COSe (R3m), +4.5% biaxial strain in the (10-10) plane, other dimensions held by DFT (LDA) -> frequency of the lowest Γ-point optical mode (negative values denote imaginary frequencies) 84.13 cm-1
silica (No. 14), biaxially strained by -3% in the (001) plane by DFT-r2SCAN (remark: doubtful) -> frequency of the lowest Γ-point optical mode (negative values denote imaginary frequencies) 29.74 cm-1